an O vacancy near the interface of amorphous Al2O3 on amorphous SiO2 (2.6 Å into the amorphous Al2O3 from interface 1, at a site bonded to 3 Al) was studied in HSE06 (remark: one site in one model; a metastable level; the glass itself may hold the carrier; not converged with the cell's size; this method missed its lab check), where its (-1/-2) charge transition level above the VBM of amorphous Al2O3 equals 4.93 eV, its E_CBM(a-Al2O3) − ε(-1/-2) equals 0.51 eV, its (-1/-2) charge transition level above the VBM of amorphous SiO2 equals 5.44 eV and its E_CBM(a-SiO2) − ε(-1/-2) equals 2.03 eV.